crystal & symmetry & system & theory & result \\
\hline
BaSrZn$_2$O$_2$Te$_2$ & P3m1, no. 156 & negative charge carriers (e⁻) & HSE06 + spin-orbit coupling & peak relaxation-time-normalized power factor at 300 K with S at least 100 μV K⁻¹ in absolute value 1.9 ×10¹⁰ W/(m K² s); peak relaxation-time-normalized power factor at 600 K with S at least 100 μV K⁻¹ in absolute value 48 ×10¹⁰ W/(m K² s) \\
calcium aluminum pentahydride & P2$_1$/c, no. 14 & - & r²SCAN & formation enthalpy -0.37 eV per atom \\
CaLaAgF$_6$ & P3, no. 143 & - & r²SCAN & ε$_{inf}$ 2.69; index of refraction (n) 1.64; birefringence magnitude 0.008; R (below E$_g$) 0.059; electronic contribution to the polarizability 10.7 Å³ per formula unit; highest polar longitudinal optical phonon frequency 426 cm^-1 \\
copper ditelluride & Pa$\bar{3}$, no. 205 & - & PBEsol + spin-orbit coupling & rms Fermi velocity √⟨v_F²⟩ 0.42 ×10⁶ m/s; ω$_{log}$ 9.6 meV; λ-weighted rms phonon frequency √⟨ω²⟩ 11 meV; λ⟨(ħω)²⟩ 63 meV²; phonon energy at which the cumulative electron-phonon coupling λ(ω) reaches half its total 9.0 meV; energy of the highest-frequency phonon mode 18 meV \\